Computed values

Within HSE, La5SbTe5 (space group C2/m) is found to have a calculated bandgap energy of 0.00 eV. Within r²SCAN+rVV10, the rubidium potassium protactinium sulfide Rb2KPaS4 (space group P2/m) is found to have an n-type DOS effective mass of 17 m0, a N_C (300 K) of 1.7e+21 per cm³, an energy separation between the two lowest conduction bands of 0.01 eV, an effective hole mass of 1.4 m0, an effective hole mass for density of states calculations of 1.4 m0 and a VB effective density of states at 300 K of 4e+19 per cm³. Within r²SCAN, TaO2 (space group I41/a) is found to have an average net Bader charge per Ta atom of 2.57 e and an average net Bader charge per O atom of -1.28 e. Within r²SCAN, PuFe2GeC (space group Cmcm) is found to have a ΔH_f of -0.24 eV per atom. the yttrium magnesium vanadium oxide YMg30VO32 (space group P4/mmm) was studied in r²SCAN+U, where its calculated bandgap energy equals 0.00 eV. Within r²SCAN, the yttrium rhodium silicide YRh3Si7 (space group R-3c) is found to have a shortest Rh–Si distance of 2.43 Å and a shortest Y–Rh distance of 3.07 Å. intermetallic FeNi4Ir2 (space group C2/m) was studied in r²SCAN (remark: metallic, and in good metals electrons carry most of the heat), where its ratio of bulk modulus to shear modulus equals 2.25, its longitudinal acoustic velocity equals 5.31 km s⁻¹, its transverse wave speed c_T equals 2.81 km s⁻¹, its average speed of sound equals 3.14 km s⁻¹, its Θ_D equals 408 K and its minimum lattice thermal conductivity equals 1.2 W/(m K). the strontium palladium platinum phosphide Sr2Pd2Pt2P3 (space group I-4m2) was studied in r²SCAN, where its interband contribution to ε_2 at 3 eV equals 9.9 and its interband contribution to ε_2 at 5 eV equals 5.0.